Computed values

Sr₃MnN₃ [P6₃/m, #176], neutral vacant N site, N-rich by DFT-r2SCAN => formation energy before relaxation 2.94 eV, net magnetic moment change Δμ 1 μ_B
(001) Zn₃MoN₄ surface [Pmn2₁, #31], N termination above Zn₃Mo, from the bulk band edges by DFT-r2SCAN => valence band maximum below the vacuum level 7.29 eV
marcasite-type ruthenium diphosphide, substitutional N on the P site, in the growth that favours it most by r2SCAN with HSE06 band edges (remark: further charges may be stable) => ΔH_f (E_F = E_VBM + E_g/2) 2.66 eV
(001) Ti₂Te₃Se surface [Pm, #6], Te termination above Se and, on the other side, 2 Te termination above 2 Ti by r2SCAN+rVV10 => surface energy averaged over both terminations 0.18 J/m2, cleavage energy 22.3 meV/Å², average tensile surface stress (τ_11 + τ_22)/2 0.1 N/m
molybdenum mononitride [P6₃/mmc, #194], isolated W impurity by DFT-r2SCAN (remark: it replaces Mo; with a chemical potential of 0.0 eV for the replaced atom) => heat of solution ΔH_sol from the pure element 0.17 eV
(100) Ca₄Ru₂O₉ surface [P2₁/c, #14], half a layer of Ca termination above O and Ca, from the bulk band edges by DFT-HSE06 => electron affinity 1.25 eV
gallium(III) nitride, substitutional Al on the Ga site paired with substitutional Cd on the Ga site by DFT-HSE06 => binding energy (isolated defects minus complex) for Fermi level at the valence band maximum 0.05 eV, binding energy (isolated defects minus complex) for Fermi level in the middle of the gap 0.06 eV, binding energy (isolated defects minus complex) for Fermi level at the conduction band minimum 0.06 eV, binding energy (isolated defects minus complex) for neutral pair from neutral constituents 0.05 eV
CaTi₀.₆₂₅V₀.₃₇₅O₃ [Pnma, #62], random substitutional alloy by r2SCAN+U => mean magnitude of m_s(V) inside atomic spheres 0.76 μ_B
IGZO [P2/m, #10], Ga-on-Zn antisite paired with a Zn-on-Ga antisite, an ordered alloy by DFT-HSE06 => total spin moment for q = +1 1 μ_B, total spin moment for q = 0 0 μ_B
(100) Sc₂CoIn surface [P4/mmm, #123], half a layer of Sc termination above CoIn by DFT-r2SCAN => vertical relaxation of surface scandium (negative towards the centre of the slab) -0.31 Å
zirconium trisulfide [Cmcm, #63] by r2SCAN+rVV10 => monolayer EA 4.82 eV, overall nucleus-to-nucleus thickness of the 2D sheet 5.91 Å, interlayer distance in the bulk crystal 9.12 Å, d_min (interlayer, atom to atom) 3.70 Å
RuMo2Se4 [P-1], F on Se's site, site 2i at 0.28 0.79 0.78, in the growth that favours it most by r2SCAN with HSE06 band edges => ΔH_f (E_F = E_VBM + E_g/2) 1.12 eV
BaSi₂O₂N₂ [Pbcn, #60], substitutional F on the O site, in the growth that favours it most by r2SCAN with HSE06 band edges (remark: further charges may be stable) => ΔH_f (E_F = E_VBM + E_g/2) -0.10 eV
Cu2O, H migration by the interstitial mechanism, cuprite, charge +1 by DFT-HSE06 (remark: this method missed its lab check) => migration barrier in all three dimensions 0.19 eV
C40 niobium disilicide, isolated Y impurity by DFT-r2SCAN (remark: it replaces Nb; with a chemical potential of -1.61 eV for the replaced atom) => heat of solution ΔH_sol from the pure element 0.34 eV
(100) Li₅La₅Si₄N₁₂ surface [P4̄b2, #117], Si termination above LiN by DFT-r2SCAN => vertical relaxation of surface silicon (negative towards the centre of the slab) -0.48 Å
(110) antiperovskite Y₃InC surface, half a layer of Y termination above YInC by DFT-r2SCAN => vacuum work function 2.27 eV
(100) titanium diphosphide surface [Pnma, #62], P termination above P and Ti by DFT-r2SCAN => surface formation energy 1.30 J/m2
β-silicon nitride [P6₃/m, #176], substitutional Ge on the Si site paired with substitutional Mg on the Si site by DFT-HSE06 (remark: the host may rearrange around Ge_Si–Mg_Si(+1); shallow levels aren't counted) => max. stable charge state 1 e
(102̄) Na₄Fe₂O₅ surface [P2₁/c, #14], O termination above Na₂FeO, from the bulk band edges by r2SCAN+U => valence band maximum below the vacuum level 4.52 eV
CsNaTiO₃ [Cmcm, #63], substitutional F on the O site, site 8e at 0.29 0 0 by r2SCAN with HSE06 band edges => ZPL (h⁺ capture at q = 0) 4.23 eV, structural relaxation energy after a defect of charge 0 captures a hole 0.59 eV, average vibrational quantum for hole capture by a center of charge 0 74 meV, lower bound to the Huang-Rhys S factor for hole capture at a centre in charge state 0 8.0, classical energy barrier for hole capture by multiphonon emission at charge 0 5.63 eV, emission peak energy for radiative hole capture in charge state 0 3.64 eV
silicon diselenide [I4̄2d, #122], substitutional As on the Si site, in the growth that favours it most by r2SCAN+rVV10 with HSE06 band edges (remark: further charges may be stable) => formation energy (charge +1, Fermi level at VBM) -0.29 eV, formation energy (charge 0, Fermi level at VBM) 0.94 eV, formation energy (charge -1, Fermi level at VBM) 2.51 eV, formation energy (charge -2, Fermi level at VBM) 5.81 eV, formation energy (charge -3, Fermi level at VBM) 9.00 eV
Hg0.491Mg0.509S [F-43m], random alloy by r2SCAN+rVV10 => mean nearest-neighbour Hg–S distance 2.55 Å, mean nearest-neighbour Mg–S distance 2.44 Å
Y₂MoO₃(SeO₃)₃ [P1̄, #2], substitutional vanadium on the Mo site by DD-RSH-CAM => (0/-1) CTL above the VBM 2.26 eV, (0/-1) CTL below the CBM 3.11 eV